First-principles data

BLYP run on NiAs-type NbS, at 7.5 GPa finished: theoretical energy gap = 0.00 eV